When a neutral germanium vacancy (site 5 of 5) in SiGe7 (Pmm2) (in the silicon-rich limit, using a cell of 32 atoms) is calculated with PBE, the formation energy is 3.03 eV. When a neutral lutetium vacancy in xenotime-type lutetium(III) phosphate (36-atom cell, chemical potentials of the pure elements) is calculated with PBEsol, the formation energy is 15.35 eV. When a neutral tungsten vacancy in WMoSSe3 (P3m1) (24-atom cell, chemical potentials of the pure elements) is calculated with PBE+D3(BJ), the formation energy is 5.32 eV. When a neutral Zn vacancy in K4ZnP2 (R-3m) (under +1% of biaxial strain in the (0001) plane, 28-atom cell, from the pure elements) is calculated with WC (remark: doubtful: it includes the strain energy of another functional's geometry), the formation energy is 1.82 eV. When a neutral Zn-on-Be antisite (site 2 of 2) in Be3ZnO4 (I-42m) (under +0.5% of biaxial strain in the (001) plane, 32-atom cell, from the pure elements) is calculated with PBE (remark: doubtful: it includes the strain energy of another functional's geometry), the formation energy is 3.25 eV. When a neutral Cd vacancy in Al2Cd (I4/mmm) (27-atom cell, Cd-rich) is calculated with PBEsol (remark: doubtful: it includes the strain energy of another functional's geometry), the formation energy is 0.70 eV. When a neutral germanium vacancy in Zn2SnGeO6 (R3) (40-atom cell, chemical potentials of the pure elements) is calculated with PBEsol (remark: doubtful: it includes the strain energy of another functional's geometry), the formation energy is 9.37 eV. When neutral gallium on the arsenic site in luzonite-type In3GaAs4 (P-43m) (32-atom cell, chemical potentials of the pure elements) is calculated with LDA, the formation energy is 1.84 eV. When a neutral native tin interstitial in SnMgO2 (P21/m) (32-atom cell, chemical potentials of the pure elements) is calculated with PBEsol, the formation energy is 2.35 eV. When a neutral Si vacancy (site 4 of 4) in Ge2Si (P3m1) (36-atom cell, Si-rich) is calculated with LDA (remark: doubtful: it includes the strain energy of another functional's geometry), the formation energy is 2.26 eV. When a neutral indium vacancy in InGa3N4 (Amm2) (-0.5% biaxial strain in the (010) plane (cubic {110}), 32-atom supercell, referenced to the pure elements) is calculated with PBE+D3 (remark: doubtful: it includes the strain energy of another functional's geometry), the formation energy is 5.38 eV. When neutral arsenic on the aluminum site (site 1 of 4) in Ga4Al4As3Sb5 (P1) (32-atom cell, chemical potentials of the pure elements) is calculated with r2SCAN+rVV10 (remark: doubtful), the formation energy is 1.80 eV.